Computed values

Within PBEsol, Cl1 F5 K1 Re1 (#107) (remark: doubtful: the cell and its end members may not have kept one structure) is found to have a mixing energy relative to KReF6 and KReCl6 in the Fm-3m structure of -7.020 meV/atom.
Ca2 N1 Sb1 Zn1 (#123) was studied in MGGAC, where its density of states N(E) averaged over approximately EF ± 0.4 eV equals 0.086 states/eV per atom.